First-principles data

Task: estimate the DD-r2SCAN result for Au_Ga in CuAu-type InGaAs2 (chemically ordered alloy, most stable configuration at every charge state) (remark: the spin is unsure; not checked against measurements).
Answer: lowest principal value of the force dipole tensor at defect charge q = 0 (positive when it dilates the crystal) -5.2 eV, middle principal value of the elastic dipole tensor P_ij at q = 0 (positive = expands the crystal) 4.0 eV and largest principal value of the elastic dipole tensor in charge state 0 (positive for lattice expansion) 4.0 eV

Q: What does DD-r2SCAN give for the B_Si-Pt_Si associate in Si-I (most stable configuration of each charge state)?
A: The lowest principal value of the force dipole tensor at defect charge q = 0 (positive when it dilates the crystal) is -15.0 eV, the middle principal value of the elastic dipole tensor P_ij at q = 0 (positive = expands the crystal) is -15.0 eV and the largest principal value of the elastic dipole tensor in charge state 0 (positive for lattice expansion) is -7.5 eV.

Task: estimate the HSE06 result for the P_Si-Sc_Si associate in 4H-SiC (space group P6_3mc) (most stable configuration of each charge state) (remark: not checked against measurements).
Answer: lowest principal value of the force dipole tensor at defect charge q = 0 (positive when it dilates the crystal) 4.9 eV, middle principal value of the elastic dipole tensor P_ij at q = 0 (positive = expands the crystal) 10.7 eV and largest principal value of the elastic dipole tensor in charge state 0 (positive for lattice expansion) 14.5 eV

Q: What does HSE06 give for N on O's site next to Sc on Mg's site in MgO (space group Fm-3m) (in its lowest form at each charge) (remark: not checked against measurements)?
A: The lowest principal value of the force dipole tensor at defect charge q = 0 (positive when it dilates the crystal) is 6.9 eV, the middle principal value of the elastic dipole tensor P_ij at q = 0 (positive = expands the crystal) is 6.9 eV and the largest principal value of the elastic dipole tensor in charge state 0 (positive for lattice expansion) is 7.4 eV.

Task: estimate the r2SCAN result for Ir_Ge in tetragonal GeO2 (most stable configuration of each charge state) (remark: the supercell may bias an open shell's anisotropy; not checked against measurements).
Answer: lowest of the three principal elastic dipole components, charge +1, Fermi level pinned to the VBM (positive = lattice dilation) 5.4 eV, second-largest principal value of the elastic dipole tensor P_ij at q = +1 with the Fermi level at the valence band edge (positive sign for expansion) 6.2 eV and largest eigenvalue of the defect force-dipole tensor at charge +1, with the Fermi level at the valence band edge (positive when the defect expands the lattice) 13.1 eV

Task: estimate the DD-r2SCAN result for Be on Ga's site next to a vacancy of Ga in wurtzite GaN (space group P63mc) (in its lowest form at each charge) (remark: the spin is unsure; not checked against measurements).
Answer: lowest of the three principal elastic dipole components, charge -1, Fermi level pinned to the VBM (positive = lattice dilation) -6.3 eV, second-largest principal value of the elastic dipole tensor P_ij at q = -1 with the Fermi level at the valence band edge (positive sign for expansion) -3.9 eV and largest eigenvalue of the defect force-dipole tensor at charge -1, with the Fermi level at the valence band edge (positive when the defect expands the lattice) -2.5 eV

Task: estimate the DD-r2SCAN result for the Ga_Sb-V_Sb associate in cubic GaSb (most stable configuration of each charge state) (remark: not checked against measurements).
Answer: lowest principal value of the force dipole tensor at defect charge q = 0 (positive when it dilates the crystal) -16.9 eV, middle principal value of the elastic dipole tensor P_ij at q = 0 (positive = expands the crystal) -5.5 eV and largest principal value of the elastic dipole tensor in charge state 0 (positive for lattice expansion) -1.9 eV

Q: What does HSEsol give for the Al_Sn-Ta_Sn associate in rutile SnO2 (space group P4_2/mnm) (most stable configuration of each charge state) (remark: the supercell may bias an open shell's anisotropy; not checked against measurements)?
A: The lowest of the three principal elastic dipole components, charge +1, Fermi level pinned to the VBM (positive = lattice dilation) is -17.0 eV, the second-largest principal value of the elastic dipole tensor P_ij at q = +1 with the Fermi level at the valence band edge (positive sign for expansion) is -16.7 eV and the largest eigenvalue of the defect force-dipole tensor at charge +1, with the Fermi level at the valence band edge (positive when the defect expands the lattice) is -4.7 eV.

Task: estimate the DD-r2SCAN result for Br on O's site in wurtzite ZnO (space group P63mc) (in its lowest form at each charge) (remark: not checked against measurements).
Answer: lowest of the three principal elastic dipole components, charge +1, Fermi level pinned to the VBM (positive = lattice dilation) 16.5 eV, second-largest principal value of the elastic dipole tensor P_ij at q = +1 with the Fermi level at the valence band edge (positive sign for expansion) 17.5 eV and largest eigenvalue of the defect force-dipole tensor at charge +1, with the Fermi level at the valence band edge (positive when the defect expands the lattice) 17.5 eV

Task: estimate the r2SCAN result for Be on B's site next to C on B's site in BN (space group F-43m) (in its lowest form at each charge) (remark: not checked against measurements).
Answer: lowest principal value of the force dipole tensor at defect charge q = 0 (positive when it dilates the crystal) 1.9 eV, middle principal value of the elastic dipole tensor P_ij at q = 0 (positive = expands the crystal) 2.7 eV and largest principal value of the elastic dipole tensor in charge state 0 (positive for lattice expansion) 3.7 eV

Task: estimate the r2SCAN result for the Ga_As-V_As associate in zinc-blende GaAs (space group F-43m) (most stable configuration of each charge state).
Answer: lowest of the three principal elastic dipole components, charge -1, Fermi level pinned to the VBM (positive = lattice dilation) -9.2 eV, second-largest principal value of the elastic dipole tensor P_ij at q = -1 with the Fermi level at the valence band edge (positive sign for expansion) -1.1 eV and largest eigenvalue of the defect force-dipole tensor at charge -1, with the Fermi level at the valence band edge (positive when the defect expands the lattice) 2.5 eV

Task: estimate the PBEsol result for S_i in cuprite (Cu2O) (most stable configuration on the diffusion path) (remark: a rival form or path lies close; the supercell may bias an open shell's anisotropy; depends on the cell's size; not checked against measurements).
Answer: lowest principal value of the force dipole tensor at defect charge q = 0 (positive when it dilates the crystal) 12.9 eV, middle principal value of the elastic dipole tensor P_ij at q = 0 (positive = expands the crystal) 14.2 eV and largest principal value of the elastic dipole tensor in charge state 0 (positive for lattice expansion) 15.6 eV

Q: What does HSE06 give for B on Al's site next to S on N's site in wurtzite AlN (space group P63mc) (in its lowest form at each charge) (remark: not checked against measurements)?
A: The lowest of the three principal elastic dipole components, charge -1, Fermi level pinned to the VBM (positive = lattice dilation) is 2.2 eV, the second-largest principal value of the elastic dipole tensor P_ij at q = -1 with the Fermi level at the valence band edge (positive sign for expansion) is 5.7 eV and the largest eigenvalue of the defect force-dipole tensor at charge -1, with the Fermi level at the valence band edge (positive when the defect expands the lattice) is 19.9 eV.

Task: estimate the HSE06 result for the Ca_La-Mg_Al associate in rhombohedral LaAlO3 (most stable configuration of each charge state) (remark: rough, as the host's stress is far from linear; not checked against measurements).
Answer: lowest principal value of the force dipole tensor at defect charge q = 0 (positive when it dilates the crystal) -6.3 eV, middle principal value of the elastic dipole tensor P_ij at q = 0 (positive = expands the crystal) 17.2 eV and largest principal value of the elastic dipole tensor in charge state 0 (positive for lattice expansion) 19.7 eV

Q: What does r2SCAN give for Ga on Si's site next to N on O's site in α-quartz SiO2 (space group P3221) (in its lowest form at each charge) (remark: the supercell may bias an open shell's anisotropy; depends on the cell's size; not checked against measurements)?
A: The lowest of the three principal elastic dipole components, charge +1, Fermi level pinned to the VBM (positive = lattice dilation) is -19.4 eV, the second-largest principal value of the elastic dipole tensor P_ij at q = +1 with the Fermi level at the valence band edge (positive sign for expansion) is 7.0 eV and the largest eigenvalue of the defect force-dipole tensor at charge +1, with the Fermi level at the valence band edge (positive when the defect expands the lattice) is 11.9 eV.

Q: What does HSE06 give for the Nb_Hf-N_i associate in baddeleyite-type HfO2 (most stable configuration of each charge state) (remark: not checked against measurements)?
A: The lowest principal value of the force dipole tensor at defect charge q = 0 (positive when it dilates the crystal) is -3.4 eV, the middle principal value of the elastic dipole tensor P_ij at q = 0 (positive = expands the crystal) is 3.0 eV and the largest principal value of the elastic dipole tensor in charge state 0 (positive for lattice expansion) is 8.2 eV.

Q: What does r2SCAN give for the N_O-V_O associate in theta-Al2O3 (most stable configuration on the diffusion path) (remark: a rival form or path lies close; not checked against measurements)?
A: The lowest of the three principal elastic dipole components, charge -1, Fermi level pinned to the VBM (positive = lattice dilation) is -2.0 eV, the second-largest principal value of the elastic dipole tensor P_ij at q = -1 with the Fermi level at the valence band edge (positive sign for expansion) is 2.1 eV and the largest eigenvalue of the defect force-dipole tensor at charge -1, with the Fermi level at the valence band edge (positive when the defect expands the lattice) is 5.2 eV.

Q: What does DD-r2SCAN give for the C_O-Mg_Hf associate in HfZrO4 (space group Pc) (chemically ordered alloy, most stable configuration at every charge state) (remark: not checked against measurements)?
A: The lowest of the three principal elastic dipole components, charge -2, Fermi level pinned to the VBM (positive = lattice dilation) is -4.4 eV, the second-largest principal value of the elastic dipole tensor P_ij at q = -2 with the Fermi level at the valence band edge (positive sign for expansion) is 15.7 eV and the largest eigenvalue of the defect force-dipole tensor at charge -2, with the Fermi level at the valence band edge (positive when the defect expands the lattice) is 20.5 eV.

Q: What does r2SCAN give for the Sr_La-Zr_La associate in A-La2O3 (most stable configuration of each charge state) (remark: not checked against measurements)?
A: The lowest principal value of the force dipole tensor at defect charge q = 0 (positive when it dilates the crystal) is -8.7 eV, the middle principal value of the elastic dipole tensor P_ij at q = 0 (positive = expands the crystal) is -4.9 eV and the largest principal value of the elastic dipole tensor in charge state 0 (positive for lattice expansion) is -3.0 eV.

Q: What does DD-r2SCAN give for the In_Ge-F_i associate in Ge-I (most stable configuration of each charge state)?
A: The lowest principal value of the force dipole tensor at defect charge q = 0 (positive when it dilates the crystal) is 9.2 eV, the middle principal value of the elastic dipole tensor P_ij at q = 0 (positive = expands the crystal) is 10.3 eV and the largest principal value of the elastic dipole tensor in charge state 0 (positive for lattice expansion) is 16.0 eV.

Task: estimate the r2SCAN result for C on O's site next to Zn on Ga's site in β-Ga2O3 (space group C2/m) (in its lowest form at each charge) (remark: the supercell may bias an open shell's anisotropy; not checked against measurements).
Answer: lowest principal value of the force dipole tensor at defect charge q = 0 (positive when it dilates the crystal) 0.9 eV, middle principal value of the elastic dipole tensor P_ij at q = 0 (positive = expands the crystal) 6.7 eV and largest principal value of the elastic dipole tensor in charge state 0 (positive for lattice expansion) 14.3 eV

Task: estimate the DD-r2SCAN result for F on O's site next to Ti on Zr's site in monoclinic ZrO2 (space group P21/c) (in its lowest form at each charge) (remark: the supercell may bias an open shell's anisotropy; not checked against measurements).
Answer: lowest of the three principal elastic dipole components, charge -1, Fermi level pinned to the VBM (positive = lattice dilation) -1.6 eV, second-largest principal value of the elastic dipole tensor P_ij at q = -1 with the Fermi level at the valence band edge (positive sign for expansion) -0.4 eV and largest eigenvalue of the defect force-dipole tensor at charge -1, with the Fermi level at the valence band edge (positive when the defect expands the lattice) 5.0 eV

Q: What does PBEsol give for Y_Cu in theta-CuAl2 (remark: not checked against measurements)?
A: The lowest eigenvalue of the elastic dipole tensor (positive for lattice expansion) is 12.2 eV, the intermediate eigenvalue of the elastic dipole tensor (positive for lattice expansion) is 15.0 eV and the highest principal component of the elastic dipole tensor, P_max (positive for expansion of the host) is 26.4 eV.

Task: estimate the DD-r2SCAN result for the Si_N-Ti_Si associate in β-Si3N4 (most stable configuration of each charge state) (remark: not checked against measurements).
Answer: lowest of the three principal elastic dipole components, charge +1, Fermi level pinned to the VBM (positive = lattice dilation) 17.1 eV, second-largest principal value of the elastic dipole tensor P_ij at q = +1 with the Fermi level at the valence band edge (positive sign for expansion) 25.4 eV and largest eigenvalue of the defect force-dipole tensor at charge +1, with the Fermi level at the valence band edge (positive when the defect expands the lattice) 45.7 eV